Simulation summary

When an O atom (bonded to 3 In; 3.63 Å from the defect) at an O vacancy holding two H (charge +2; as one H on metal and a hydroxyl; the missing O was bonded to 3 In and 1 Ga; nearest metals In at 2.1 Å, Ga at 2.2 Å, In at 2.2 Å, In at 2.5 Å and In at 3.4 Å) in amorphous In-Ga mixed oxide with a molar In-to-Ga ratio of 3:1 is calculated with LAK on r2SCAN geometries (remark: such values missed their lab check; a learned potential made the glass), the oxygen-17 quadrupolar coupling C_Q is 4.01 MHz.

When ZnTe (F-43m) with Li on 1.56% of the Zn sites (2.8×10²⁰ cm⁻³) (periodic array of neutral dopants, at the undoped r2SCAN+rVV10 lattice, no spin-orbit coupling) is calculated with TASK on r2SCAN geometries (remark: not checked against measurements), the Fermi level position below the valence band maximum is 0.101 eV and the E<sub>C</sub> − E<sub>F</sub> is 2.728 eV.

We ran DFT-HSE06 on C on Ga's site with added H near the interface of Al2O3 on cation-terminated In0.5Ga0.5As(001) (2.9 Å into the In0.5Ga0.5As from interface 1, the upper cation-terminated (001) face of In0.5Ga0.5As against Al2O3) (remark: one site in one model; this method missed its lab check) and found that its Fermi-contact term A<sub>iso</sub> for As-75, atom of highest spin density, q = -1 is 685.5 MHz.

When adsorbed Al(C<sub>2</sub>H<sub>5</sub>)<sub>3</sub> on IrAl(110) (mixed Al/Ir termination, CH<sub>2</sub>CHCH<sub>2</sub> precoverage 2.9 nm⁻²) (1.02 nm² cell) is calculated with rev-vdW-DF2 (remark: an adsorbed state may be short-lived; it may split as it lands), the shortest Al–Ir bond length between adsorbate and surface is 2.83 angstrom, the maximum Al-C bond length within the adsorbate is 2.04 angstrom and the max. C-C bond length (adsorbate) is 1.54 angstrom.

We ran HSE06 on r2SCAN geometries on an O atom (bonded to 1 Ga and 2 Zn at 1.79 to 2.01 Å) in amorphous Ga-Zn mixed oxide with a molar Ga-to-Zn ratio of 1:1 (defect-free, quenched sample 6) (remark: such values missed their lab check; a learned potential made the glass; the sign means little, as η is near 1) and found that its oxygen-17 quadrupolar coupling C_Q is 4.80 MHz.

We ran DFT-r2SCAN on V migration by the vacancy mechanism in TiAl3 [I4/mmm] (starting from V on Al's site and a vacancy of Al, whose lowest pair has V moved to Ti's site) (remark: not checked against measurements; a lower, disordered structure isn't counted; the host rearranges differently round the pair and the lone vacancy) and found that its E<sub>b</sub>(solute–vacancy), with E<sub>b</sub> > 0 for attraction is 0.31 eV.

We ran LAK on r2SCAN geometries on an O atom (bonded to 1 In, 2 Ga and 1 Zn; 3.92 Å from the defect) at an O vacancy holding one H (charge +1; as H on metal; the missing O was bonded to 3 In and 1 Zn; nearest metals In at 2.2 Å, In at 2.5 Å, Zn at 2.5 Å, In at 2.5 Å and In at 3.0 Å) in amorphous phase of In-Ga-Zn-O with 1:3:6 cation stoichiometry (remark: such values missed their lab check; a learned potential made the glass) and found that its oxygen-17 quadrupolar coupling C_Q is -1.42 MHz.

When a C vacancy near the SiO<sub>2</sub>/4H-SiC(1-100) interface (2.0 Å into the 4H-SiC from interface 1, at a site bonded to 4 Si) is calculated with TASK (remark: one site in one model; the defect moves or rebonds away from this site; the same calculation in HSE06 missed its lab check), the E<sub>t</sub> − E<sub>v</sub> (+1/0), 4H-SiC is 1.60 eV.

When the reaction HCl(g) → HCl(surface, split or whole) on surface-hydroxylated (111)-oriented MgO with 13.1 OH/nm² in bridging positions, modified by adsorption of 1.1 HCl/nm² (0.92 nm² cell) is calculated with r2SCAN+rVV10 (remark: not checked against measurements), the average reaction energy from zero to this coverage is -1.10 eV.

We ran LC-ωPBE-D3(BJ)/SMD//B3LYP-D4 on the aqueous oxidation of the Cd-Se bond of Cd(OH)(H2O)2-SeH (a cluster model of CdSe) by H2O2 (3 further explicit waters, etchant at 1 mol/L, an alternative to the lowest path found, multistep oxidation) (remark: this method missed its lab check; the vibrations don't confirm a saddle; the metal has fewer neighbors than in many solids, so may react far more easily than its film; the metal may hold too few waters; ωB97M-V's barriers on metals are below measured ones) and found that its free energy of activation ΔG<sub>act</sub> (25 °C, max. rise from reactants or any prior minimum) is 149.5 kJ mol⁻¹.

We ran DFT-HSE06 on fluorine in an interstitial position (F<sub>i</sub>) in cubic Ga<sub>3</sub>AlP<sub>4</sub> [P-43m] (an ordered alloy) and found that its minimum F–P interatomic distance in charge state +1 is 1.74 angstrom and its minimum F–Al interatomic distance in charge state -1 is 1.85 angstrom.

We ran B2GP-PLYP-D3(BJ)//ωB97X-D3(BJ) on the gas-phase ion-pair formation e⁻ + Ti(NH2)(NMe2)2 → Ti(NH2)(NMe2)⁻ + NMe2⁺ (rearranged) + e⁻ (remark: not checked against measurements; spin-contaminated) and found that its thermochemical threshold at 0 K is 9.16 eV.

When a Ga atom (bonded to 5 O; to 4 O without the defect; 3.20 Å from the defect) at an O vacancy (charge 0; the missing O was bonded to 2 In and 1 Ga; nearest metals In at 1.5 Å, In at 2.0 Å, Ga at 2.1 Å, Ga at 3.2 Å and Zn at 3.4 Å) in amorphous phase of In-Ga-Zn-O with 2:1:2 cation stoichiometry is calculated with DFT-r2SCAN (remark: such values missed their lab check; a learned potential made the glass), the C_Q(⁷¹Ga) is 17.1 MHz and the asymmetry parameter η of the electric field gradient tensor is 0.88.

We ran PBEsol + harmonic transition-state theory on rescaled r2SCAN geometries and vibrations on F migration by the interstitial mechanism in HfB2 [P6/mmm] (in the slowest direction, along [001]) (remark: not checked against measurements; most of the impurity would be trapped at vacancies, so a measured diffusivity would be lower) and found that its log₁₀[D(100 °C)/(m² s⁻¹)] is -31.7, its log₁₀[D(400 °C)/(m² s⁻¹)] is -19.9, its log₁₀[D(800 °C)/(m² s⁻¹)] is -14.5, its activation energy for diffusion from the Arrhenius slope at 400 °C is 1.95 eV and its base-10 logarithm of the Arrhenius prefactor for diffusion in m²/s at 400 °C is -5.3.

We ran r2SCAN on HSE06 geometries on a germanium-for-lanthanum substitution (GeLa) in hexagonal La<sub>2</sub>O<sub>3</sub> [P-3m1] (charge 0, spin 1/2, about C3v symmetry, nucleus: La with 7 O at 2.34 to 2.78 Å, 6.65 Å from the atom with the most spin) (remark: this charge is never the stable one; the isotropic part lacks core polarization) and found that its ¹³⁹La Fermi contact hyperfine coupling is 6.37 MHz and its ¹³⁹La dipolar hyperfine term A<sub>dip</sub> (A∥ = A<sub>iso</sub> + 2A_dip) is 0.17 MHz.

When a single iridium adatom at the B-type step edge, with its triangular microfacet, on osmium (0001) is calculated with RPBE (remark: the same calculation in r2SCAN+rVV10 missed its lab check on barriers), the activation energy for adatom hopping on the upper terrace is 0.682 eV, the E<sub>a</sub> for hopping along the step foot is 0.779 eV, the hopping barrier for interlayer transport down the step, measured from the upper-edge site is 0.265 eV and the step-edge (Ehrlich–Schwoebel) barrier for interlayer hopping, descent saddle minus terrace saddle is -0.470 eV.

We ran r2SCAN ΔSCF on r2SCAN+rVV10 geometries on a surface Ti atom (bonded to 8 Si, and to N of the adsorbate; 0.1 Å above the adsorbate-free surface's top heavy atom) beside reacted ZrCp(NMe2)3 (split into C9H17N2Zr (on Si and Ti) and C2H6N (on Ti)) on clean C54 TiSi<sub>2</sub>(001) surface (coverage 0.64 per nm²) (remark: its lab check passed, but had no case like this; the thin slab distorts; the surface is metastable, as it has a lower form; other products may be lower) and found that its Ti 2p3/2 BE shift from the substrate signal is 0.78 eV, its Ti 2p3/2 XPS shift due to initial-state effects, measured from the substrate's own peak is 1.10 eV and its final-state term of ΔE<sub>B</sub>(Ti 2p3/2) relative to the substrate peak is -0.32 eV.

When the aluminum–lithium complex (AlGa–LiGa) in β-Ga<sub>2</sub>O<sub>3</sub> (charge 0, spin 1, on the Ga site with 4 O at a mean 1.84 Å and the Ga site with 6 O at a mean 2.00 Å, about C1 symmetry, nucleus: O with 3 Ga at 1.85 to 1.99 Å, 3.94 Å from the atom with the most spin) is calculated with PBEsol on HSE06 geometries, the ¹⁷O Fermi contact term is -11.6 MHz, the electron–nuclear dipolar coupling constant T for ¹⁷O (A∥ = A<sub>iso</sub> + 2T) is -14.7 MHz, the oxygen-17 quadrupole coupling constant (QCC) is 2.62 MHz and the Voronoi atomic spin population ρ is 0.181 electrons.

We ran r2SCAN with a full core hole on an O atom (neighbours Zn at 2.07 Å (which has 3 O), Zn at 2.07 Å (4 O), Zn at 2.11 Å (5 O), Zn at 2.13 Å (5 O), Zn at 2.32 Å (5 O); 2.67 Å from the defect) at an O vacancy (charge 0; the missing O was bonded to 4 Zn; nearest metals Zn at 1.4 Å, Zn at 1.6 Å, Zn at 1.7 Å, Zn at 2.3 Å and Zn at 3.1 Å) in amorphous In-Zn oxide (In:Zn = 1:2) (remark: such values missed their lab check; a learned potential made the glass) and found that its defect-induced shift of the same atom's O K-edge onset is -0.28 eV and its O K-edge XAS spectral centroid relative to that of the same atom in the absence of the defect is 0.02 eV.

When B on Ge's site in alpha-quartz GeO2 [P3121] (net spin 1 μB at charge 0 and 0 μB at charge -1) is calculated with HSE06 + one-dimensional multiphonon theory (remark: the carrier changes its orbital on the way; one vibration describes it poorly; such values missed their lab check badly, and real capture can be far faster), the direct nonradiative multiphonon electron capture cross section at T = 300 K, initial charge state 0 is 9.3e-22 cm², the direct nonradiative multiphonon electron capture cross section at T = 150 K, initial charge state 0 is 1.7e-22 cm², the direct nonradiative multiphonon electron capture cross section at T = 450 K, initial charge state 0 is 4.7e-21 cm², the direct multiphonon rate coefficient for electron capture at T = 300 K into the defect with initial charge q = 0 is 1.7e-14 cm³/s and the local Arrhenius activation energy of the electron-capture cross-section σ<sub>n</sub> at about 300 K, trap charge 0 before capture is 0.09 eV.

We ran B2GP-PLYP-D3(BJ)//ωB97X-D3(BJ) on the gas-phase dissociative ionization e⁻ + Se(OH)(OtBu) → Se(OtBu)⁺ + OH + 2 e⁻ (remark: not checked against measurements) and found that its thermochemical threshold at 0 K is 10.90 eV.

When an O atom (bonded to 3 In and 1 Zn; 2.59 Å from the defect) at an O vacancy (charge 0; the missing O was bonded to 2 In and 1 Zn; nearest metals Zn at 1.7 Å, In at 2.1 Å, In at 2.5 Å, Zn at 2.7 Å and In at 3.0 Å) in amorphous In-Zn mixed oxide with a molar In-to-Zn ratio of 5:1 is calculated with DFT-r2SCAN (remark: such values missed their lab check; a learned potential made the glass; it may ionize in a larger cell), the oxygen-17 quadrupolar coupling C_Q is -1.42 MHz and the asymmetry parameter η of the electric field gradient tensor is 0.26.

When the band of the S-H stretch of weakly hydrogen-bonded SH bonded to Ge (the higher in wavenumber of 2 such; one mode per cell) at the reacting site after the step S-H* + Hf(NMe2)4 → S-Hf(NMe2)3* + HNMe2 on germanium (100)-(2×1) surface with one SH group and one hydrogen atom per dimer and the groups lined up on one side of the row (1.3 nm² cell) is calculated with DFT-PBEsol (remark: the product may have lower forms), the vibrational frequency in the harmonic approximation is 2473 1/cm.

We ran RPBE on r2SCAN geometries on diffusion of interstitial germanium in tetragonal TiTaN<sub>2</sub> [I4<sub>1</sub>/amd] (an ordered alloy) (remark: not checked against measurements) and found that its activation energy for migration in three dimensions is 1.90 eV, its formation energy of the highest transition state for Ge migration, referenced to bulk Ge is 10.69 eV, its energy of the true interstitial relative to the lowest-energy configuration, in which it occupies a host site is 1.20 eV and its interstitial migration energy E<sub>m</sub> along a path that never takes a substitutional site is 1.05 eV.